First-principles data

Q: What does HISS give for a (0 1 0) slab of ClF$_2$GeRb (space group P2$_1$/m) (15.0 Å thin film) (remark: doubtful: it includes the strain energy of another functional's geometry)?
A: The surface formation energy is 0.12 J m-2.